First-principles data

Crystal & Symmetry & System & Method & Remark & Result \\
\hline
ZrVSe$_{4}$ (001) & #4 & d$_{slab}$ = 13.1 Å & GGA-PBEsol & - & density of states within about 0.2 eV of the Fermi level 0.389 states/eV per atom; spin polarisation near the Fermi level 93.22 %; largest spin moment on one atom 1.111 μB \\
Sc$_{3}$Cu (010) & #71 & d$_{slab}$ = 7.1 Å & HSE & - & density of states within about 0.2 eV of the Fermi level 0.944 states/eV per atom \\
NbAlC & #129 & - & HSE & - & density of states within about 0.2 eV of the Fermi level 0.389 states/eV per atom \\
SrYAu$_{2}$Zn$_{2}$ (11$\bar{2}$0) & #164 & d$_{slab}$ = 9.1 Å & GGA-PBEsol & doubtful & density of states within about 0.2 eV of the Fermi level 0.765 states/eV per atom \\
Ta2MoN3 & Pmc21 & (110) surface, 8.2 Å film & WC & - & density of states within about 0.2 eV of the Fermi level 0.387 states/eV per atom \\
PtNiCu$_{6}$ (010) & #12 & d$_{slab}$ = 9.1 Å & WC & doubtful & density of states within about 0.2 eV of the Fermi level 0.539 states/eV per atom \\
MnCo$_{5}$Ga$_{2}$ (100) & #139 & d$_{slab}$ = 4.0 Å & HSE & - & density of states within about 0.2 eV of the Fermi level 0.268 states/eV per atom; spin polarisation near the Fermi level 22.92 %; largest spin moment on one atom 4.088 μB \\
Pt6Ni2Al & C2/m & - & r²SCAN & - & density of states within about 0.2 eV of the Fermi level 0.649 states/eV per atom; spin polarisation near the Fermi level -30.69 %; largest spin moment on one atom 0.970 μB \\
CoNiSi$_{2}$ (010) & #26 & d$_{slab}$ = 5.8 Å & r2SCAN+rVV10 & - & density of states within about 0.2 eV of the Fermi level 0.699 states/eV per atom \\
Zn4Al & - & (10-11) film, about 10 Å thick ({733} on the underlying cubic axes) & GGA-PBEsol & doubtful & density of states within about 0.2 eV of the Fermi level 0.302 states/eV per atom \\
Ca2CuAl3 & P63/mmc & (10-10) surface, 4.8 Å film & r²SCAN & - & density of states within about 0.2 eV of the Fermi level 0.532 states/eV per atom \\
Fe$_{5}$Si & #164 & - & HSE & - & density of states within about 0.2 eV of the Fermi level 0.373 states/eV per atom; spin polarisation near the Fermi level -37.76 %; largest spin moment on one atom 2.908 μB \\
Fe$_{3}$Co$_{3}$Pt$_{2}$Ni$_{2}$ (110) & #99 & d$_{slab}$ = 7.9 Å & r²SCAN & - & density of states within about 0.2 eV of the Fermi level 0.641 states/eV per atom; spin polarisation near the Fermi level -56.60 %; largest spin moment on one atom 3.234 μB \\
MgPt2Si2 & C2/m & (010) surface, 13.7 Å film & EV93 & - & density of states within about 0.2 eV of the Fermi level 0.323 states/eV per atom \\
LaHg2 & - & (11-20) film, about 8 Å thick, with Ga for the outermost Hg & r²SCAN & - & density of states within about 0.2 eV of the Fermi level 0.731 states/eV per atom \\
Cu$_{4}$MnTe$_{4}$ & #121 & - & GGA-PBEsol & - & density of states within about 0.2 eV of the Fermi level 0.399 states/eV per atom; spin polarisation near the Fermi level 42.92 %; shear modulus (Hill average) 21.72 GPa; Young's modulus (Hill average) 58.38 GPa; elastic constant C11 78.69 GPa; elastic constant C12 52.12 GPa \\
MgZnIn (11$\bar{2}$0) & #187 & d$_{slab}$ = 11.6 Å & LDA & - & density of states within about 0.2 eV of the Fermi level 0.396 states/eV per atom \\
VCr2Pt8 & Immm & (001) surface, 17.3 Å film & HSE & - & density of states within about 0.2 eV of the Fermi level 0.416 states/eV per atom; spin polarisation near the Fermi level 18.92 %; largest spin moment on one atom 3.676 μB \\
Heusler MgPd$_{2}$Sb (110) & - & d$_{slab}$ = 11.4 Å & GGA-PBEsol & - & density of states within about 0.2 eV of the Fermi level 0.365 states/eV per atom \\
KNaCd2Sb2 & P-3m1 & (11-20) surface, 7.2 Å film & LDA & - & density of states within about 0.2 eV of the Fermi level 0.069 states/eV per atom \\
RhPt$_{8}$Al$_{2}$ (001) & #12 & d$_{slab}$ = 17.7 Å & WC & - & density of states within about 0.2 eV of the Fermi level 0.873 states/eV per atom \\
Ti2Ge & P-62m & (10-10) surface, 6.0 Å film & r²SCAN & - & density of states within about 0.2 eV of the Fermi level 1.548 states/eV per atom \\
CrRh3 & - & (100) film, about 8 Å thick, with Pt for the outermost Cr & r²SCAN & - & density of states within about 0.2 eV of the Fermi level 1.288 states/eV per atom \\
D024 TiPt3 & P63/mmc & (0001) surface, 6.7 Å film & r2SCAN+D3(BJ)-ATM+SOC & - & density of states within about 0.2 eV of the Fermi level 0.685 states/eV per atom \\
Mg3Y2Cu & P63/mmc & (10-10) surface, 10.2 Å film & SG4 & - & density of states within about 0.2 eV of the Fermi level 1.011 states/eV per atom \\
Y$_{3}$RuGa$_{3}$Ge$_{2}$ (10$\bar{1}$0) & #189 & d$_{slab}$ = 17.9 Å & MS-PBEl & - & density of states within about 0.2 eV of the Fermi level 0.453 states/eV per atom \\
NiIn$_{3}$ (100) & #136 & d$_{slab}$ = 10.1 Å & HSEsol & - & density of states within about 0.2 eV of the Fermi level 0.416 states/eV per atom \\
MoCo2 & P63/mmc & (10-10) surface, 8.0 Å film & r²SCAN & - & density of states within about 0.2 eV of the Fermi level 0.925 states/eV per atom; spin polarisation near the Fermi level -37.66 %; largest spin moment on one atom 2.026 μB \\
GeSiC & #119 & - & OFR2 & - & density of states within about 0.2 eV of the Fermi level 0.131 states/eV per atom \\
TiTa2Ru4Al & R-3m & - & GGA-PBEsol & - & density of states within about 0.2 eV of the Fermi level 0.436 states/eV per atom; shear modulus (Hill average) 122.1 GPa; Young's modulus (Hill average) 316.2 GPa; elastic constant C11 419.8 GPa; elastic constant C12 173.8 GPa; elastic constant C13 178.6 GPa \\
Sr$_{4}$Pt$_{2}$Au (10$\bar{1}$1) & #166 & d$_{slab}$ = 8.8 Å & r2SCAN+rVV10 & - & density of states within about 0.2 eV of the Fermi level 0.702 states/eV per atom \\
MgTaN$_{2}$ (101) & #141 & d$_{slab}$ = 7.7 Å & r2SCAN+SOC & - & density of states within about 0.2 eV of the Fermi level 0.165 states/eV per atom \\